Simulation summary

PBE gives YAgOS (I4̄m2, tetragonal) (at 6 GPa) a lowest zone-center optical phonon frequency (negative if imaginary) of -236.2 cm-1. optB88-vdW predicts that 3R-WS₂ (-2% biaxial strain in the (10-10) plane) has a lowest zone-center optical phonon frequency (negative if imaginary) of 291.4 cm-1. vdW-DF-C09 predicts that SiGeC2 (P-6m2) (-2.25% biaxial strain in the (10-10) plane) has a lowest zone-center optical phonon frequency (negative if imaginary) of 18.30 cm-1. PBEsol predicts that LiBiO₃ (R3̄, rhombohedral) has a lowest zone-center optical phonon frequency (negative if imaginary) of 87.81 cm-1, a ⟨ε∞⟩ of 5.014 and an orientationally averaged refractive index in the long-wavelength limit of 2.239. SevenNet-0+D3(BJ) (machine-learned potential) gives CSi₃O₈ (Cmmm, orthorhombic) a lowest zone-center optical phonon frequency (negative if imaginary) of -880.9 cm-1. PET-MAD-S 1.6 (machine-learned potential) predicts that ordered In₀.₇₅Ga₀.₂₅S (I4̄2m, tetragonal) has a lowest zone-center optical phonon frequency (negative if imaginary) of -44.90 cm-1. PBE gives NbP (I4₁md, tetragonal) a lowest zone-center optical phonon frequency (negative if imaginary) of 179.7 cm-1. PBEsol predicts that SnGe (P63mc) has a lowest zone-center optical phonon frequency (negative if imaginary) of 29.19 cm-1. SevenNet-0 (machine-learned potential) gives Nb₃TiO₈ (Cmmm, orthorhombic) a lowest zone-center optical phonon frequency (negative if imaginary) of 79.88 cm-1. PBE predicts that NaSn₂ (Fmmm, orthorhombic) has a lowest zone-center optical phonon frequency (negative if imaginary) of 29.19 cm-1. PBE gives CaCdF₄ (P4/mmm, tetragonal) (-0.8% biaxial strain in the (100) plane) (remark: doubtful) a lowest zone-center optical phonon frequency (negative if imaginary) of 83.87 cm-1. MACE-MPA-0 (machine-learned potential) predicts that TiRuO₃ (R3c, rhombohedral) has a lowest zone-center optical phonon frequency (negative if imaginary) of -97.59 cm-1. PET-OMat-S (machine-learned potential) gives Ag₅PS₄I₂ (Amm2, orthorhombic) (-1% biaxial strain in the (001) plane) a lowest zone-center optical phonon frequency (negative if imaginary) of 13.60 cm-1. r2SCAN+D4 predicts that ordered Cd₀.₅Hg₀.₅S (R3m, rhombohedral) (+1% uniaxial strain along [11-20]) has a lowest zone-center optical phonon frequency (negative if imaginary) of 27.59 cm-1. PET-OMat-S (machine-learned potential) gives Co3Ni2Si10 (C2/m) a lowest zone-center optical phonon frequency (negative if imaginary) of 112.7 cm-1. PBEsol predicts that Ru₃Sb (Pmmn, orthorhombic) has a lowest zone-center optical phonon frequency (negative if imaginary) of 87.47 cm-1. PBE+D3 predicts that InGaSb2 (P3m1) has a lowest zone-center optical phonon frequency (negative if imaginary) of 60.28 cm-1. PBEsol gives Rb4Br3Cl (Im-3m) a lowest zone-center optical phonon frequency (negative if imaginary) of 25.01 cm-1, a ⟨ε∞⟩ of 2.935, an orientationally averaged refractive index in the long-wavelength limit of 1.713 and a birefringence (ne − no) of 0.000. PBEsol gives LuGa3 (Pm-3m) a lowest zone-center optical phonon frequency (negative if imaginary) of 96.15 cm-1. PBEsol predicts that cubic SrTiO₃ has a lowest zone-center optical phonon frequency (negative if imaginary) of -74.60 cm-1, a ⟨ε∞⟩ of 6.308, an orientationally averaged refractive index in the long-wavelength limit of 2.511 and a birefringence (ne − no) of 0.000. When it is measured, the electronic permittivity is 6.2 (square of refractive index) and the refractive index is 2.49. When SrTiO3 (phase not stated) is measured, the size of the birefringence is 0.001 (single crystal, 99% 18O-substituted, ferroelectric, approximate low-temperature maximum, zero field, rotating analyzer). rigid-ion Morse (force field) gives SnGeSiO₆ (P2, monoclinic) a lowest zone-center optical phonon frequency (negative if imaginary) of -38.48 cm-1. PET-OMat-S (machine-learned potential) predicts that Ta2NbP3 (P-62c) has a lowest zone-center optical phonon frequency (negative if imaginary) of -64.71 cm-1. MACE-MPA-0 (machine-learned potential) gives InGa₂PBi₂ (I4̄m2, tetragonal) (remark: doubtful: it relaxed to a cell whose proportions differ from the given one's by over 8%) a lowest zone-center optical phonon frequency (negative if imaginary) of 25.34 cm-1. PBE predicts that an isolated sheet of InS (+0.75% uniaxial strain in its plane, at right angles to a shortest lattice vector) has a lowest zone-center optical phonon frequency (negative if imaginary) of 43.25 cm-1.